hydroxyl-covered monoclinic ZrO2(-111) with a bridging OH density of 4.5 × 10¹⁴ cm⁻², surface O atom (bonded to 2 Zr, and to Zr of the adsorbate; 0.4 Å below the adsorbate-free surface's top heavy atom) beside the adsorbed product of the step (O)2Zr(C5H5)(NMe2)* + H2O → (O)2Zr(C5H5)(OH)* + HNMe2 (earlier: ZrCp(NMe2)3 binds at O-H and loses NMe2 as HNMe2, then the grafted group loses NMe2 as HNMe2 to another O-H), adsorbate coverage of 0.75 per nm² by r²SCAN+rVV10 (remark: the product may have lower forms) → minimum O–Zr bond length 2.13 Å, longest O–Zr bond 2.19 Å, interatomic distance of the O-Zr bond (substrate to adsorbate) 2.08 Å